- bare Rh(111), reaction SiH2Cl2 → SiH2Cl* + Cl* (dissociative adsorption), 0.99 nm² cell: RPBE//r²SCAN+rVV10 (remark: not checked against measurements; its electronic state is in doubt; other bonds change too; r2SCAN+rVV10's magnetism here may be an artefact) reaction energy from separated reactants to product -1.29 eV
- methyl-terminated OSG (SiCOH) with Me/Si ≈ 0.33 (Si30C10O55H30 cell), one Cl2 molecule, bottleneck in one glass cell, ring composition 13 Si + 13 O, center-to-nearest-atom distance 1.66 Å in the unperturbed host, shortest contact r(Cl···H) = 2.61 Å: transition-state theory on r²SCAN+rVV10 (remark: not checked against measurements; the glass is a bond-switching model; may hold only below about 10^4 Pa; a lower path may be missing; uncertain by an order of magnitude or more; a real film may be far more permeable) base-10 logarithm of the gas permeability of that cell in mol/(m·s·Pa) at 25 °C in the dilute limit -27.4